Simulation summary

## amorphous InGaZnO4 of low density (5.24 g/cm³), O atom (bonded to 1 Ga and 2 Zn; 3.55 Å from the defect) at interstitial H (charge +1; as a hydroxyl; nearest metals Ga at 2.3 Å, Zn at 2.6 Å, In at 2.6 Å, Zn at 3.1 Å and Zn at 3.4 Å)
HSE06 on r2SCAN geometries results
remark: such values missed their lab check; a learned potential made the glass
electric quadrupole coupling constant C_Q of the O-17 nucleus: 5.20 MHz